DFT results

BaV₂F₆ (P-31m), neutral vanadium vacancy defect, cell size N_atoms = 27 | PBEsol (remark: not the ground state) | net spin magnetic moment per cell 13 Bohr magnetons | maximum local spin moment 2.204 Bohr magnetons
La4SSe5 (Immm) | mBEEF (remark: doubtful: it includes the strain energy of another functional's geometry) | formation enthalpy -2.21 eV atom⁻¹
V₅W₄Ru (P4/mmm) | AM05 (remark: doubtful: it includes the strain energy of another functional's geometry) | formation enthalpy -0.14 eV atom⁻¹
Ca₂AuGa (P4/mmm), neutral gold antisite on the calcium site, 32-atom supercell, elemental reference states | r²SCAN | E_form 0.30 eV